{"formula": "ordered In0.5Ga0.25Al0.25Sb0.25As0.75", "sg": "Cm, No. 8", "xc": "PBEsol", "alloy formation enthalpy from the Cm parent compounds In2GaAlSb4 and In2GaAlAs4 [meV/atom]": 30.63}
{"formula": "ordered In0.5Ga0.25Al0.25Sb0.5As0.5", "sg": "Cm, No. 8", "xc": "HSE03", "remark": "doubtful: it includes the strain energy of another functional's geometry", "alloy formation enthalpy from the Cm parent compounds In2GaAlSb4 and In2GaAlAs4 [meV/atom]": 19.63}